Zr6GaBi2 in P-62m
functional: N12
density of electronic states g(E) within roughly 0.4 eV on either side of the Fermi level: 0.525 states/eV per atom

dicadmium stannate (Cd₂SnO₄) in No. 12, (010) slab, 8.2 Å slab
functional: HISS+SOC
remark: doubtful: it includes the strain energy of another functional's geometry
surface energy γ: 1.01 J/m²

copper chromium disulfide (CuCrS₂) in No. 160, (112̄0) slab, 3.5 Å slab
functional: r2SCAN
work function Φ: 5.04 eV

Zr2Ti3Si4 in P21/c, (010) surface, 13.5 Å film
functional: PBEsol
work function Φ: 3.33 eV

Ti6CN2O3 in C2/m, (100) surface, 19.1 Å film
functional: r2SCAN
mean nearest-neighbor separation: 2.086 Å
vertical distance between the film's topmost and bottommost nuclei: 17.36 Å
shortest interatomic distance d_min: 2.020 Å

Ta₂TiSi₃C₆ in No. 156, neutral Si vacancy (V_Si) (site 1 of 3), 36-atom cell, μi = μi(pure element)
functional: SG4
remark: doubtful: it includes the strain energy of another functional's geometry
energy of formation: 6.15 eV

Ta₄Nb₄CN₃ in No. 156
functional: rev-vdW-DF2
density of electronic states g(E) within roughly 0.4 eV on either side of the Fermi level: 0.409 states/eV per atom

TaNi₅ in No. 12, (100) slab, 7.6 Å slab
functional: HSE06
calculated energy band gap: 0.00 eV

CrSnO₂ in No. 166, F-on-O substitution (F_O), 1 out of 14
functional: PBEsol
remark: doubtful
density of electronic states g(E) within roughly 0.4 eV on either side of the Fermi level: 0.169 states/eV per atom

NiTe in R3m
functional: r2SCAN
length of lattice vector a: 10.48 Å
c: 3.621 Å
theoretical density: 8.085 g cm⁻³
mean nearest-neighbor separation: 2.546 Å
shortest interatomic distance d_min: 2.546 Å
measured: NiTe (NiAs type, P63/mmc): density 8.08 g/cm³ (powder, pycnometry)

HfTi₃O₈ in No. 71, N-on-O substitution (N_O) (site 2 of 3), 1 out of 32
functional: optB88-vdW
total spin moment per cell: 1 Bohr magnetons
maximum local spin moment: 0.670 Bohr magnetons

La₃Au₃Sb₄ in No. 220, P-on-Sb substitution (P_Sb), 1 out of 16
functional: vdW-DF
remark: doubtful: it includes the strain energy of another functional's geometry
substitutional energy: 0.37 eV